Calculated properties

B2 LuMg; MACE-MPA-0 (machine-learned potential); shear modulus (Hill average) 23.32 GPa; Young's modulus (Hill average) 60.03 GPa; elastic constant C11 61.67 GPa; elastic constant C12 39.57 GPa; elastic constant C44 38.26 GPa; Poisson's ratio (Hill average) 0.287
Na2TeO (P31m); MACE-MPA-0 (machine-learned potential); shear modulus (Hill average) 9.31 GPa; Young's modulus (Hill average) 24.64 GPa; elastic constant C11 40.44 GPa; elastic constant C12 14.99 GPa; elastic constant C13 9.30 GPa; elastic constant C33 62.23 GPa
wurtzite GaAs (P63mc); GFN1-xTB (tight binding); shear modulus (Hill average) 29.52 GPa; Young's modulus (Hill average) 75.09 GPa; elastic constant C11 97.97 GPa; elastic constant C12 37.30 GPa; elastic constant C13 26.56 GPa; elastic constant C33 117.0 GPa; vs experiment: GaAs (F-43m): Young's modulus = 116 GPa; GaAs (phase not stated): shear modulus = 46.6 GPa (isotropic average)
CoPb (Pm-3m), in the unit cell of CoSn; PET-OMat-S (machine-learned potential); shear modulus (Hill average) 21.34 GPa; Young's modulus (Hill average) 61.14 GPa; elastic constant C11 206.2 GPa; elastic constant C12 124.5 GPa; elastic constant C44 13.38 GPa; Poisson's ratio (Hill average) 0.433